Simulation summary

formula & space group & functional & result \\
\hline
C9H10Cl2CuN2 & P-1 & r2SCAN+rVV10 & electron density-of-states effective mass 17 m₀; CB effective density of states at 300 K 1.8e+21 cm^-3; gap to the next-higher conduction band in the same spin channel 0.99 eV; hole mass 33 m₀; mh* (DOS) 15 m₀; Nv at 300 K 1.4e+21 cm^-3 \\
ClO3Tl & R3m & DFT-r2SCAN & electron density-of-states effective mass 1.8 m₀; CB effective density of states at 300 K 6e+19 cm^-3; splitting between the lowest and second-lowest conduction bands 1.38 eV; hole mass 4.1 m₀; mh* (DOS) 8.3 m₀; Nv at 300 K 6e+20 cm^-3 \\
Ba5OS4 & I4 & r2SCAN+rVV10 & electron density-of-states effective mass 0.85 m₀; CB effective density of states at 300 K 2e+19 cm^-3; splitting between the lowest and second-lowest conduction bands 0.38 eV; hole mass 1.2 m₀; mh* (DOS) 3.6 m₀; Nv at 300 K 1.7e+20 cm^-3 \\
Li2CeCu2S4 & C2/m & DFT-r2SCAN & electron density-of-states effective mass 30 m₀; CB effective density of states at 300 K 4e+21 cm^-3; splitting between the lowest and second-lowest conduction bands 0.01 eV; hole mass 1.5 m₀; mh* (DOS) 5.3 m₀; Nv at 300 K 3.1e+20 cm^-3 \\
FrLi2H3 & Cmcm & DFT-r2SCAN & electron density-of-states effective mass 0.71 m₀; CB effective density of states at 300 K 1.5e+19 cm^-3; splitting between the lowest and second-lowest conduction bands 0.00 eV; hole mass 2.9 m₀; mh* (DOS) 6.8 m₀; Nv at 300 K 4.5e+20 cm^-3 \\
Cu2Gd2O2SSe & P4mm & DFT-r2SCAN & electron density-of-states effective mass 0.25 m₀; CB effective density of states at 300 K 3.1e+18 cm^-3; gap to the next-higher conduction band in the same spin channel 0.30 eV; energy distance to the bottom of the conduction band of opposite spin 0.11 eV; hole mass 0.99 m₀; mh* (DOS) 2.4 m₀ \\
Br8Cu2MoRb & P-1 & r2SCAN+U+rVV10 & electron density-of-states effective mass 5.3 m₀; CB effective density of states at 300 K 3e+20 cm^-3; gap to the next-higher conduction band in the same spin channel 0.12 eV; hole mass 4.9 m₀; mh* (DOS) 7.6 m₀; Nv at 300 K 5.2e+20 cm^-3 \\
BeGaO4V & Cmcm & r2SCAN+U & electron density-of-states effective mass 8.1 m₀; CB effective density of states at 300 K 5.8e+20 cm^-3; gap to the next-higher conduction band in the same spin channel 0.00 eV; hole mass 5.2 m₀; mh* (DOS) 8.1 m₀; Nv at 300 K 5.8e+20 cm^-3 \\
I6Na3Tm & C2 & r2SCAN+rVV10 & electron density-of-states effective mass 2.4 m₀; CB effective density of states at 300 K 9.6e+19 cm^-3; splitting between the lowest and second-lowest conduction bands 0.09 eV; hole mass 1.7 m₀; mh* (DOS) 2.8 m₀; Nv at 300 K 1.2e+20 cm^-3 \\
Fe17InO24 & Imm2 & r2SCAN+U & electron density-of-states effective mass 1.6 m₀; CB effective density of states at 300 K 4.9e+19 cm^-3; gap to the next-higher conduction band in the same spin channel 0.15 eV; energy distance to the bottom of the conduction band of opposite spin 0.71 eV; hole mass 7.0 m₀; mh* (DOS) 5.6 m₀ \\
K2PaMoO6 & I4/mmm & DFT-r2SCAN & electron density-of-states effective mass 2.7 m₀; CB effective density of states at 300 K 1.1e+20 cm^-3; gap to the next-higher conduction band in the same spin channel 0.07 eV; hole mass 4.2 m₀; mh* (DOS) 12 m₀; Nv at 300 K 1.1e+21 cm^-3 \\
Tl3Bi2CrS6 & C2/m & r2SCAN+rVV10 & electron density-of-states effective mass 1.7 m₀; CB effective density of states at 300 K 5.6e+19 cm^-3; gap to the next-higher conduction band in the same spin channel 0.13 eV; hole mass 0.73 m₀; mh* (DOS) 0.74 m₀; Nv at 300 K 1.6e+19 cm^-3 \\
SrAgCrF6 & P21/c & r2SCAN+U & electron density-of-states effective mass 0.58 m₀; CB effective density of states at 300 K 1.1e+19 cm^-3; gap to the next-higher conduction band in the same spin channel 0.20 eV; energy distance to the bottom of the conduction band of opposite spin 0.13 eV; hole mass 12 m₀; mh* (DOS) 6.7 m₀ \\
Pr2S6TbTl3 & C2/m & r2SCAN+rVV10 & electron density-of-states effective mass 3.3 m₀; CB effective density of states at 300 K 1.5e+20 cm^-3; splitting between the lowest and second-lowest conduction bands 0.15 eV; hole mass 0.36 m₀; mh* (DOS) 0.37 m₀; Nv at 300 K 5.8e+18 cm^-3 \\
Ac2O5PtRa & P4/mbm & DFT-r2SCAN & electron density-of-states effective mass 1.2 m₀; CB effective density of states at 300 K 3.3e+19 cm^-3; splitting between the lowest and second-lowest conduction bands 0.00 eV; hole mass 2.7 m₀; mh* (DOS) 3.3 m₀; Nv at 300 K 1.5e+20 cm^-3 \\
Cs3Hf2P5S18 & Cc & r2SCAN+rVV10 & electron density-of-states effective mass 5.1 m₀; CB effective density of states at 300 K 2.9e+20 cm^-3; splitting between the lowest and second-lowest conduction bands 0.00 eV; hole mass 9.3 m₀; mh* (DOS) 6.1 m₀; Nv at 300 K 3.8e+20 cm^-3 \\